According to r²SCAN, V_O defect in amorphous InGaZnO4 with a low density of 5.24 g/cm³ (168-atom sample no. 4, Fermi level at the conduction band minimum, against ½O2) (remark: a learned potential made the glass; not checked against measurements) has a formation plus migration energy for long-range diffusion, from the lowest-energy site, charge state +2 of 3.65 eV.